Tl2TeCl4Br2 (space group I4/mmm) was studied in GLLB-SC, where its me* equals 0.65 m_0.
Within DFT-PBEsol, AgCNS (space group C2/c) (+6.75% shear strain between [100] and [010]) (remark: doubtful: it relaxed to a cell whose proportions differ from the given one's by over 8%) is found to have a me* of 0.61 m_0.
beta-BeO (+1% equibiaxial strain in (100)) was studied in mBEEF, where its me* equals 0.58 m_0.
Within vdW-DF3-opt2, Rb2Na2AuBr2Cl (space group P2/m) is found to have a me* of 0.46 m_0.